Formula  Space group  System  Functional  Remark  Result
Mg2GeO4  Fd-3m  Be substituting for Mg, 1 in 8  r2SCAN  -  energy of substitution 1.6 eV
AgAs4Ba2Cu2Li  P-4m2  -  SevenNet-0 (machine-learned potential)  -  V/N 22 Å3/atom
CuGe4Zr2(001)  Cmcm  9.4 Å thick film  PBEsol  -  electronic density of states near the Fermi level (within about 0.2 eV) 0.498 states/eV per atom
CuFe3Sc2(10-10)  P6_3/mmc  4.2 Å thick film  r2SCAN  -  electronic density of states near the Fermi level (within about 0.2 eV) 0.839 states/eV per atom; spin polarization P close to the Fermi level -44.29 %; highest spin moment of any atom 2.829 μB
Zr5NbC5  C2/m  (100) surface, 14.7 Å film  vdW-DF3-opt2  -  electronic density of states near the Fermi level (within about 0.2 eV) 0.409 states/eV per atom
HfPd2Ti3  P4mm  neutral hafnium-on-titanium antisite (Hf_{Ti}) (site 1 of 3), supercell of 24 atoms  r2SCAN  -  average displacement of first-nearest-neighbor atoms away from the defect site 0.055 Å; maximum host-atom displacement 0.079 Å
GeMoSi3W  Cmcm  -  r2SCAN  -  V/N 14 Å3/atom
AlRu3Ta2(101)  P4/mmm  11.8 Å thick film  PBEsol  -  surface energy σ 3.2 J/m2
Zr2N2O  I4/mmm  (101) surface, 3.8 Å film  PBEsol  -  EA 2.2 eV
S5SeSn2Zr  Cm  -  r2SCAN+D3(BJ)  -  theoretical Eg 0.7 eV
Hf4ZrS9Se  P3m1  neutral Hf vacancy (site 2 of 4), 60-atom cell, from the pure elements  r2SCAN+D3(BJ)  doubtful: the cell, or its vacuum, may be too small for this result  defect formation energy 6.9 eV
B4Mg(001)  Pnma  7.4 Å thick film  r2SCAN  -  ⟨dNN⟩ 1.807 Å; film thickness measured between the outermost atomic centers 5.958 Å; minimum atomic pair distance r_min 1.625 Å